First-principles data

Formula & System & Theory & Remark & Result \\
\hline
a 2-atom Sb cluster on α-cristobalite SiO2(101) with 4.9 F per nm² & unreacted with the surface & HSE06+D3(BJ)//r2SCAN+rVV10 & the same calculation in r2SCAN+rVV10 missed its lab check & energy of the heaped or upright form less the flat-lying form 0.10 eV \\
a-InGaZnO4 at a low density of 5.53 g/cm³ & Ga atom (with a share of the trapped electrons; neighbours O at 1.87, 1.92 and 1.93 Å; nearest metal Zn at 2.34 Å; 3.14 Å from the defect) at interstitial H (charge -1; as a hydroxyl; nearest metals In at 2.5 Å, Ga at 2.6 Å, In at 2.8 Å, In at 2.8 Å and Zn at 2.9 Å) & LAK on r2SCAN geometries & such values missed their lab check; a learned potential made the glass; it may ionize in a larger cell; metals trap two of the electrons, and in HSE06 such forms are almost never as stable as charge +1 & ⁷¹Ga C_Q 26.5 MHz; ηQ 0.71 \\